DFT results

Within PBE, FeZrOF5 [#26] is found to have a density ρ of 3.84 g/cc, an energy relative to competing phases of 65 meV/atom and an E_coh of 5.39 eV per atom.